SrCaRh in Pnma by PBE => volume 28.0 A^3/atom